When BaIr2B2 [I4/mmm] (r2SCAN structure) is calculated with hybrid DFT (HSE06), the a-axis ρ₀λ figure of merit in the constant-mean-free-path approximation is 27.4 ×10⁻¹⁶ Ω m², the ρ₀λ product along c (constant mean free path approximation) is 50.9 ×10⁻¹⁶ Ω m² and the ρ·λ (constant-MFP model, with ρ taken as 3/Tr σ) is 32.4 ×10⁻¹⁶ Ω m².
We ran LAK on Hf2Al [I4/mcm] (r2SCAN structure) and found that its a-axis ρ₀λ figure of merit in the constant-mean-free-path approximation is 19.5 ×10⁻¹⁶ Ω m², its ρ₀λ product along c (constant mean free path approximation) is 8.64 ×10⁻¹⁶ Ω m² and its ρ·λ (constant-MFP model, with ρ taken as 3/Tr σ) is 13.8 ×10⁻¹⁶ Ω m².
When L12 ZrRh₃ [Pm3̄m] is calculated with RPBE (remark: not checked against measurements), the ρ₀λ product (constant mean free path approximation) is 7.42 ×10⁻¹⁶ Ω m².
We ran DFT (r2SCAN) on NbTe4 [P4/mcc] (r2SCAN structure) (remark: without dispersion, so weakly bound layers or chains may lie too far apart) and found that its a-axis ρ₀λ figure of merit in the constant-mean-free-path approximation is 74.8 ×10⁻¹⁶ Ω m², its ρ₀λ product along c (constant mean free path approximation) is 22.9 ×10⁻¹⁶ Ω m² and its ρ·λ (constant-MFP model, with ρ taken as 3/Tr σ) is 42.6 ×10⁻¹⁶ Ω m².
We ran r2SCAN with spin–orbit coupling on ZrTiAs [I4/mmm] (r2SCAN lattice parameters and atomic positions) and found that its a-axis ρ₀λ figure of merit in the constant-mean-free-path approximation is 13.2 ×10⁻¹⁶ Ω m², its ρ₀λ product along c (constant mean free path approximation) is 54.9 ×10⁻¹⁶ Ω m² and its ρ·λ (constant-MFP model, with ρ taken as 3/Tr σ) is 17.7 ×10⁻¹⁶ Ω m².
When TiRuP [P6̄2m] (r2SCAN lattice parameters and atomic positions) is calculated with LAK, the a-axis ρ₀λ figure of merit in the constant-mean-free-path approximation is 26.9 ×10⁻¹⁶ Ω m², the ρ₀λ product along c (constant mean free path approximation) is 8.27 ×10⁻¹⁶ Ω m² and the ρ·λ (constant-MFP model, with ρ taken as 3/Tr σ) is 15.4 ×10⁻¹⁶ Ω m².
We ran DFT (PBEsol) on TaNiGe [Pnma] (r2SCAN structure, axes b < a < c) and found that its a-axis ρ₀λ figure of merit in the constant-mean-free-path approximation is 13.8 ×10⁻¹⁶ Ω m², its ρλ along the b axis at constant λ is 23.8 ×10⁻¹⁶ Ω m², its ρ₀λ product along c (constant mean free path approximation) is 23.3 ×10⁻¹⁶ Ω m² and its ρ·λ (constant-MFP model, with ρ taken as 3/Tr σ) is 19.0 ×10⁻¹⁶ Ω m².
When ScNiC₂ [P4/nmm] (r2SCAN lattice parameters and atomic positions) is calculated with DFT (PBEsol), the a-axis ρ₀λ figure of merit in the constant-mean-free-path approximation is 13.2 ×10⁻¹⁶ Ω m², the ρ₀λ product along c (constant mean free path approximation) is 11.5 ×10⁻¹⁶ Ω m² and the ρ·λ (constant-MFP model, with ρ taken as 3/Tr σ) is 12.6 ×10⁻¹⁶ Ω m².
We ran DFT (r2SCAN) on AlB2-type ScB2 [P6/mmm] (r2SCAN structure) and found that its a-axis ρ₀λ figure of merit in the constant-mean-free-path approximation is 9.97 ×10⁻¹⁶ Ω m², its ρ₀λ product along c (constant mean free path approximation) is 12.1 ×10⁻¹⁶ Ω m² and its ρ·λ (constant-MFP model, with ρ taken as 3/Tr σ) is 10.6 ×10⁻¹⁶ Ω m².
We ran DFT (PBEsol) on HfRuSi [Ima2] (r2SCAN-optimized geometry with lattice parameters c < a < b) and found that its a-axis ρ₀λ figure of merit in the constant-mean-free-path approximation is 13.5 ×10⁻¹⁶ Ω m², its ρλ along the b axis at constant λ is 71.0 ×10⁻¹⁶ Ω m², its ρ₀λ product along c (constant mean free path approximation) is 61.5 ×10⁻¹⁶ Ω m² and its ρ·λ (constant-MFP model, with ρ taken as 3/Tr σ) is 28.7 ×10⁻¹⁶ Ω m².
We ran DFT (PBEsol) on PtAg₃ [Pm3̄m] (r2SCAN lattice parameters and atomic positions) and found that its ρ₀λ product (constant mean free path approximation) is 10.1 ×10⁻¹⁶ Ω m².
When LaPdSb [P6₃/mmc] (r2SCAN lattice parameters and atomic positions) is calculated with DFT (PBEsol) (remark: without dispersion, so weakly bound layers or chains may lie too far apart), the a-axis ρ₀λ figure of merit in the constant-mean-free-path approximation is 85.8 ×10⁻¹⁶ Ω m², the ρ₀λ product along c (constant mean free path approximation) is 191 ×10⁻¹⁶ Ω m² and the ρ·λ (constant-MFP model, with ρ taken as 3/Tr σ) is 105 ×10⁻¹⁶ Ω m².
We ran LAK on Sr₂Rh [Fm3̄m] (r2SCAN lattice parameters and atomic positions) (remark: the lattice has imaginary phonons at 295 K in one or more functionals) and found that its ρ₀λ product (constant mean free path approximation) is 16.7 ×10⁻¹⁶ Ω m².
When Mg₃Pt [P6₃/mmc] (r2SCAN lattice parameters and atomic positions) is calculated with DFT (r2SCAN), the a-axis ρ₀λ figure of merit in the constant-mean-free-path approximation is 11.3 ×10⁻¹⁶ Ω m², the ρ₀λ product along c (constant mean free path approximation) is 10.6 ×10⁻¹⁶ Ω m² and the ρ·λ (constant-MFP model, with ρ taken as 3/Tr σ) is 11.1 ×10⁻¹⁶ Ω m².
When Pt₂CuAl [P4/mmm] (r2SCAN lattice parameters and atomic positions) is calculated with r2SCAN with spin–orbit coupling, the a-axis ρ₀λ figure of merit in the constant-mean-free-path approximation is 24.9 ×10⁻¹⁶ Ω m², the ρ₀λ product along c (constant mean free path approximation) is 15.7 ×10⁻¹⁶ Ω m² and the ρ·λ (constant-MFP model, with ρ taken as 3/Tr σ) is 20.8 ×10⁻¹⁶ Ω m².
We ran DFT (PBEsol) on Li₂La₂Si₃ [Cmcm] (r2SCAN-relaxed structure, a < c < b) and found that its a-axis ρ₀λ figure of merit in the constant-mean-free-path approximation is 58.3 ×10⁻¹⁶ Ω m², its ρλ along the b axis at constant λ is 136 ×10⁻¹⁶ Ω m², its ρ₀λ product along c (constant mean free path approximation) is 61.6 ×10⁻¹⁶ Ω m² and its ρ·λ (constant-MFP model, with ρ taken as 3/Tr σ) is 73.6 ×10⁻¹⁶ Ω m².